Computed values

When Ru2GeAs (space group Pmc21) is calculated with DFT-r2SCAN, the reflectance at 450 nm is 46 %, the reflectance at 550 nm is 48 %, the reflectance at 633 nm is 49 % and the reflectance at 650 nm is 49 %.